formula	space group	system	functional	remark	result
HgSnAsBi	R3m	-	PBE	-	density of states within about 0.2 eV of the Fermi level 0.439 states/eV per atom; mean Fermi velocity 4.320 10⁵ m/s
ordered In0.5Ga0.5Te0.5Se0.5	P2/m	under uniaxial strain of -0.8% in the [001] direction	r2SCAN	-	longest distance from Se to its first shell of neighbours 3.158 Å; mean transverse strain 0.216 %
CuGeO2	Cmc21	-	LDA	-	density of states within about 0.2 eV of the Fermi level 0.308 states/eV per atom
Y2Sc2GaN5	Cm	-	PBEsol	-	hole mass (harmonic mean over directions) 0.623 m_e
Sr2TiSnO6	P4/mmm	-	rVV10	-	volume 13 Å³ per atom
spinel ZnIn2O4	-	-	HSE06@PBE	-	calculated band gap 2.6 eV
CrO3	Ama2	-1.2% biaxial strain in the (001) plane	r²SCAN+rVV10	doubtful	hole mass (harmonic mean over directions) 2.295 m_e
LiAgCl2	R-3m	-	PBE+D3(BJ)	-	elastic Debye temperature 229.8 K